Compound	Symmetry	System	Method	Result
MgZnO2	P3m1	4 + 4 superlattice	rigid-ion Morse (force field)	cell volume per atom 12 Å³ per atom
Sr2TiSnO6	Fm-3m, No. 225	periodic 1/1 multilayer	r2SCANh	calculated band gap 4.3 eV
GaSe	-	sheet	PBE+D3(BJ)	a-axis lattice constant 3.776 Å; mean nearest-neighbour (NN) spacing 2.469 Å; out-of-plane distance between the outermost atoms 4.835 Å
NbS2	-	2D form, parallel-stacked bilayer, S on top of Nb	LDA	density of states N(E) averaged over approximately EF ± 0.2 eV 0.584 states/eV per atom